First-principles data

1. amorphous InGaZnO<sub>4</sub> (a-InGaZnO<sub>4</sub>), Ga atom (bonded to 4 O; 2.75 Å from the defect) at an O vacancy holding one H (charge +1; as H on metal; the missing O was bonded to 1 In, 1 Ga and 1 Zn; nearest metals Zn at 2.0 Å, Ga at 2.0 Å, In at 2.5 Å, Ga at 2.7 Å and Ga at 3.1 Å): r2SCAN (remark: not checked against measurements; a learned potential made the glass; without the cell's charged background, about 0.2 eV higher per unit of positive charge; with the core hole its sign may differ) initial-state contribution to the Ga 1s binding energy shift from the average over Ga atoms in the defect-free film 0.09 eV, change in the atom's initial-state Ga 1s binding energy on introducing the defect 0.01 eV